Simulation summary

Q: What does DFT (r2SCAN) give for orthorhombic NiAu<sub>2</sub>CuSn<sub>2</sub> (space group #71) (ε_[001] = +2.25%, uniaxial)?
A: The lowest optical phonon at the zone centre (negative if imaginary) is 49.87 cm⁻¹.

Task: estimate the rVV10 result for tetragonal ZnSeO<sub>4</sub> (space group #88).
Answer: lowest optical phonon at the zone centre (negative if imaginary) 67.16 cm⁻¹

Task: estimate the rVV10 result for trigonal Na<sub>2</sub>Ga<sub>2</sub>S<sub>3</sub>Se (space group #156) (under 3 GPa).
Answer: lowest optical phonon at the zone centre (negative if imaginary) -26.92 cm⁻¹

Task: estimate the DFT (r2SCAN) result for Cu2InGaTe4 (space group I-4).
Answer: lowest optical phonon at the zone centre (negative if imaginary) 54.72 cm⁻¹

Q: What does MACE-MPA-0 (machine-learned potential) give for L12 Pt<sub>3</sub>Sn (space group #221)?
A: The lowest optical phonon at the zone centre (negative if imaginary) is 81.45 cm⁻¹.

Task: estimate the DFT (PBEsol) result for tetragonal TiPt<sub>6</sub>Pd (space group #123) (under biaxial strain of -2% in the (001) plane).
Answer: lowest optical phonon at the zone centre (negative if imaginary) 84.26 cm⁻¹

Task: estimate the hybrid DFT (HSE06) result for tetragonal SrYAl<sub>4</sub> (space group #119).
Answer: lowest optical phonon at the zone centre (negative if imaginary) 94.56 cm⁻¹

Task: estimate the PET-OMAD-S (machine-learned potential) result for Li2CaGeSe2S2 (space group Fmm2).
Answer: lowest optical phonon at the zone centre (negative if imaginary) 90.81 cm⁻¹

Task: estimate the DFT (r2SCAN) result for rhombohedral Ra<sub>2</sub>LaSbO<sub>6</sub> (space group #148) (remark: doubtful).
Answer: lowest optical phonon at the zone centre (negative if imaginary) 34.15 cm⁻¹, mean electronic relative permittivity 4.063 and long-wavelength refractive index (mean over directions) 2.016

Q: What does SevenNet-0 (machine-learned potential) give for tetragonal FeCo<sub>2</sub>PdN (space group #123)?
A: The lowest optical phonon at the zone centre (negative if imaginary) is 93.63 cm⁻¹.

Task: estimate the DFT (PBEsol) result for TiHfW2N4 (space group Pmm2).
Answer: lowest optical phonon at the zone centre (negative if imaginary) 105.0 cm⁻¹

Task: estimate the DFT (PBEsol) result for Au2SiSb (space group R-3m).
Answer: lowest optical phonon at the zone centre (negative if imaginary) 87.36 cm⁻¹

Task: estimate the PET-OMat-S (machine-learned potential) result for hexagonal NaBaAs (space group #194).
Answer: lowest optical phonon at the zone centre (negative if imaginary) 65.83 cm⁻¹

Q: What does DFT (PBEsol) give for tetragonal K<sub>2</sub>MgGeTe<sub>4</sub> (space group #121)?
A: The lowest optical phonon at the zone centre (negative if imaginary) is 47.30 cm⁻¹.

Task: estimate the SevenNet-l3i5 (machine-learned potential) result for orthorhombic LaAgGa<sub>2</sub>Al (space group #44).
Answer: lowest optical phonon at the zone centre (negative if imaginary) 42.77 cm⁻¹

Task: estimate the DFT-LDA result for NbO2F (space group Cc).
Answer: lowest optical phonon at the zone centre (negative if imaginary) 101.6 cm⁻¹

Task: estimate the SevenNet-0 (machine-learned potential) result for tetragonal Sr<sub>2</sub>ZnAl<sub>7</sub> (space group #115).
Answer: lowest optical phonon at the zone centre (negative if imaginary) 27.49 cm⁻¹

Q: What does DFT (r2SCAN) give for trigonal CaPbWO<sub>6</sub> (space group #149) (constrained to the SrPbWO<sub>6</sub> lattice)?
A: The lowest optical phonon at the zone centre (negative if imaginary) is -29.27 cm⁻¹, the mean electronic relative permittivity is 4.845 and the long-wavelength refractive index (mean over directions) is 2.201.

Task: estimate the PET-OMat-S (machine-learned potential) result for monoclinic Na<sub>2</sub>HgTe<sub>2</sub> (space group #11) (constrained to the In<sub>2</sub>HgTe<sub>2</sub> lattice).
Answer: lowest optical phonon at the zone centre (negative if imaginary) -147.8 cm⁻¹

Task: estimate the DFT-LDA result for orthorhombic HgCd<sub>2</sub>S<sub>2</sub>Se (space group #44).
Answer: lowest optical phonon at the zone centre (negative if imaginary) 28.57 cm⁻¹

Task: estimate the hybrid DFT (HSE06) result for wurtzite CdTe (space group P63mc) (+2% biaxial strain in the (11-20) plane).
Answer: lowest optical phonon at the zone centre (negative if imaginary) 32.08 cm⁻¹

Q: What does r2SCAN+rVV10 give for monoclinic LaIn<sub>2</sub>SbTe<sub>6</sub> (space group #6)?
A: The lowest optical phonon at the zone centre (negative if imaginary) is 15.46 cm⁻¹.

Q: What does DFT (PBEsol) give for rhombohedral VPbO<sub>2</sub> (space group #166) ([11-20] axis strained by +2%, remaining dimensions unchanged)?
A: The lowest optical phonon at the zone centre (negative if imaginary) is 36.06 cm⁻¹.

Task: estimate the DFT (r2SCAN) result for HgZn2Te3 (space group Imm2).
Answer: lowest optical phonon at the zone centre (negative if imaginary) 30.31 cm⁻¹

Task: estimate the PET-OMat-S (machine-learned potential) result for rhombohedral AlB<sub>4</sub>N<sub>4</sub>P (space group #160) (+2.4% [11-20]/[1-100] shear strain).
Answer: lowest optical phonon at the zone centre (negative if imaginary) 151.6 cm⁻¹

Task: estimate the DFT (PBEsol) result for cubic CdRhNiHg (space group #216).
Answer: lowest optical phonon at the zone centre (negative if imaginary) 136.4 cm⁻¹

Task: estimate the DFT-LDA result for Ga4Te3Se (space group P3m1) (at 6 GPa).
Answer: lowest optical phonon at the zone centre (negative if imaginary) 33.92 cm⁻¹

Task: estimate the B1WC result for cubic AlVO<sub>4</sub> (space group #216).
Answer: lowest optical phonon at the zone centre (negative if imaginary) 36.17 cm⁻¹

Task: estimate the hybrid DFT (HSE06) result for ZnSbAs (space group P3m1).
Answer: lowest optical phonon at the zone centre (negative if imaginary) 84.94 cm⁻¹

Task: estimate the hybrid DFT (HSE06) result for Cu3Au-type MnNi<sub>3</sub> (under biaxial strain of -0.8% in the (001) plane).
Answer: lowest optical phonon at the zone centre (negative if imaginary) 205.2 cm⁻¹

Q: What does DFT (r2SCAN) give for hexagonal FeGe (space group #191) (under biaxial strain of -1.5% in the (10-10) plane)?
A: The lowest optical phonon at the zone centre (negative if imaginary) is 112.7 cm⁻¹.

Q: What does DFT (r2SCAN) give for tetragonal Be<sub>2</sub>LiGaSe<sub>4</sub> (space group #121)?
A: The lowest optical phonon at the zone centre (negative if imaginary) is 108.2 cm⁻¹.